Simulation summary

We ran RPBE ΔSCF on r2SCAN+rVV10 geometries on a surface Ru atom (bonded to 9 Ru, and to 2 C of the adsorbate; 0.1 Å above the adsorbate-free surface's top heavy atom; one of 2 alike) beside intact adsorbed HfCp2Cl2 on bare Ru(0001) (coverage 0.99 per nm²) (remark: its lab check passed, but had no case like this; partly dissociated, with a bond stretched by over 18%) and found that its Ru 3d5/2 binding energy (referenced to the Fermi level, calibrated to one measured line) is 279.74 eV and its Ru 3d5/2 chemical shift referenced to the substrate's own Ru 3d5/2 line is -0.25 eV.